Simulation summary

Crystal & System & Functional & Remark & +1/0 trap level above the valence band edge of 4H-SiC [eV] \\
\hline
substitutional Si at the C site near the interface between SiO₂ and the polar faces of 4H-SiC & 5.8 Å into 4H-SiC from interface 2 (C face, (000-1), 4H-SiC/SiO₂), site bonded to 4 Si & TASK & one site in one model; the same calculation in HSE06 missed its lab check & 0.14 \\